HfCrAs (P31m), Mo substituting for Cr, 1 in 9 by PBEsol => average DOS within approximately ±0.4 eV of the Fermi level 0.715 states/eV per atom
Zr3TaS8 (zirconium tantalum sulfide) (R-3m, No. 166), neutral sulfur-site vacancy (next to 1 Ta and 2 Zr), 24-atom cell by r2SCAN+D3(BJ) => average DOS within approximately ±0.4 eV of the Fermi level 0.372 states/eV per atom
ordered MnAl1.5Ga1.5 (C222, No. 21) by r²SCAN => average DOS within approximately ±0.4 eV of the Fermi level 0.409 states/eV per atom, spin polarization near the Fermi level -2.83 %, polycrystalline shear modulus in the Voigt-Reuss-Hill approximation 46.83 GPa, aggregate Young's modulus Y (VRH) 115.3 GPa, largest on-site spin moment 3.290 Bohr magnetons, vt (polycrystal) 2.885 km s⁻¹
NiAs-type TiSe, gallium on the titanium site, 1 in 18 by r2SCAN+SOC => average DOS within approximately ±0.4 eV of the Fermi level 0.741 states/eV per atom